Simulation summary

tetragonal Zr4AgIn3 [I4/mmm] / r2SCAN / reflectivity at 450 nm 46 % / reflectivity at 550 nm 45 % / reflectivity at 633 nm 45 % / reflectivity at 650 nm 46 %
tetragonal BaRhSn5 [P4/mmm] / r2SCAN / average Bader volume per Ba atom 24.4 Å3 / average Bader volume per Rh atom 21.3 Å3 / average Bader volume per Sn atom 27.6 Å3
HfTiPdAu [P4mm] / r2SCAN / abs(C_Q) for Ti 10.4 MHz / highest NQR transition frequency for Ti 2.23 MHz / main component V_zz of the EFG tensor at Pd -8.59 ×10²¹ V/m² / η of the EFG at Pd 0.00 / abs(C_Q) for Pd 137 MHz / highest NQR transition frequency for Pd 41.1 MHz
SrYAg2 [Amm2] / r2SCAN / interband part of Im ε(ω) at a photon energy of 3 eV 5.1 / interband part of Im ε(ω) at a photon energy of 5 eV 3.8
monoclinic silyl fluoride [P2_1/c] / r²SCAN + spin-orbit coupling / band gap E_g including spin-orbit coupling (r2SCAN) 6.37 eV
orthorhombic CsNpF4 [Pnma] / r²SCAN+U / nearest-neighbour Np–F distance 2.30 Å / nearest-neighbour Cs–F distance 2.85 Å
triclinic Ca6La2Mn7CrO24 [P-1] / r²SCAN+U / density of states at the Fermi energy 0.071 per eV per atom
orthorhombic LaNpN3 [Imma], 237Np Mössbauer effect / r2SCAN / Np isomer shift δ (vs. NpAl2) -54 mm/s
orthorhombic ZrRhPdPt [Pmmm] / r2SCAN / interband part of Im ε(ω) at a photon energy of 0.5 eV 20 / interband part of Im ε(ω) at a photon energy of 0.75 eV 24 / interband part of Im ε(ω) at a photon energy of 1 eV 22 / interband part of Im ε(ω) at a photon energy of 1.25 eV 18 / interband part of Im ε(ω) at a photon energy of 1.5 eV 16 / interband part of Im ε(ω) at a photon energy of 2 eV 31
monoclinic Y3ScSb4 [P2/c] / r²SCAN+rVV10 / calculated E_g^SOC 0.00 eV
triclinic BaTmCo4O7 [P1] / HSE06 (remark: 4f moments left out) / maximum absolute site-projected moment within Co spheres 2.85 μ_B / maximum absolute site-projected moment within O spheres 0.22 μ_B
tetragonal RbCdIn2Br5 [I4/mcm] / r²SCAN+rVV10 / volume per atom 31.7 A^3/atom